r²SCAN+rVV10 run on acetic acid adsorbed on Si0.5Ge0.5(100)-(2×1), with one H on each dimer atom, coverage 0.82 per nm², intact (remark: one random arrangement of the alloy; at best metastable, as a reacted form is lower in r2SCAN+rVV10) finished: closest nonbonded contact between adsorbate O and surface Ge = 3.16 angstrom, largest change in C-O bond length on adsorption = -0.010 angstrom, largest change in C–C bond distance upon adsorption = -0.002 angstrom, largest change in O-H bond length on adsorption = 0.002 angstrom